r2SCAN predicts that KClF (space group I4/mmm, #139) has a CBM effective mass of 2.10 m0. r2SCAN predicts that YScZr2 (space group Amm2, #38) (remark: metallic, and in good metals electrons carry most of the heat) has a K/μ of 1.62, a longitudinal sound velocity of 4.80 km s⁻¹, a shear sound velocity of 2.79 km s⁻¹, a mean sound speed of 3.10 km s⁻¹, a Θ_D of 312 K and a lower limit of lattice thermal conductivity of 0.66 W/mK. r²SCAN+rVV10 predicts that Ba3AuO (space group C2/m, #12) has a Fermi-level density of states of 0.69 per eV per atom. r2SCAN gives PtCuGa4 (space group P4/mmm, #123) a reflectivity for light of wavelength 450 nm of 55 %, a reflectivity for light of wavelength 550 nm of 60 %, a reflectivity for light of wavelength 633 nm of 71 % and a reflectivity for light of wavelength 650 nm of 73 %. r2SCAN predicts that Ta6VFe (space group I4/mmm, #139) has an E_f of 0.01 eV/atom. r2SCAN predicts that CuZnTi(PO4)3 (space group R3c) has a ∂E_g/∂p of 28.6 meV/GPa, a calculated V(dE_g/dV) of -4.13 eV, a calculated hydrostatic deformation potential of the lowest direct gap (dE/d ln V) of -4.22 eV, a fractional change in magnetic moment per fractional change in volume of -0.12 and a bulk modulus of elasticity of 144 GPa. r2SCAN predicts that Sc3MgCo (space group P21/m) has a fractional change in magnetic moment per fractional change in volume of 1.05 and a bulk modulus of elasticity of 54.1 GPa. r2SCAN gives TaRuAs (space group P-6m2, #187) a Ta 5d projected DOS at the Fermi level (states/eV per Ta atom) of 0.26, a Ru 4d projected DOS at the Fermi level (states/eV per Ru atom) of 0.19, an As 4s projected DOS at the Fermi level (states/eV per As atom) of 0.017 and an As 4p projected DOS at the Fermi level (states/eV per As atom) of 0.093. r2SCAN gives CsGaH4 (space group P4_2/nmc, #137) a CBM effective mass of 0.52 m0. r²SCAN+rVV10 gives TlBiHgTe3 (space group Cmcm) a mean Bader charge on thallium atoms of 0.51 e, a mean Bader charge on bismuth atoms of 0.84 e, a mean Bader charge on mercury atoms of 0.07 e and a mean Bader charge on tellurium atoms of -0.47 e. r²SCAN+rVV10 gives Fr2LiTaS4 (space group Fddd, #70) an E_f of -1.46 eV/atom. r²SCAN+U+rVV10 predicts that manganese dioxide (space group R-3m, #166) has a 300 K effective density of valence-band states N_V of 1.3e+21 cm^-3, an energy separation to the next valence band of the same spin of 0.00 eV and an energy spacing ΔE between the α- and β-spin valence-band tops of 0.17 eV. r2SCAN predicts that Rb3Na2IrO6 (space group C2/m, #12) has a magnetic moment per atom of 0.17 μB/atom. HSE06 gives Rb2CaF4 (space group I4/mmm, #139) a calculated bandgap energy of 8.06 eV. r2SCAN gives Ni2Ir2Cu (space group P-1, #2) a Fermi-level density of states of 1.00 per eV per atom. r2SCAN predicts that Ca3Au2In3 (space group P-62m, #189) has a bare Drude plasma energy of 5.13 eV, a lowest principal unscreened plasma frequency of 4.93 eV, a lowest plasmon energy of 7.16 eV, a plasmonic figure of merit −ε′/ε″ at 633 nm of 0.88, a fraction of incident sunlight absorbed by an opaque specimen of 29 % and a daylight transmission at 10 nm thickness of 32 %.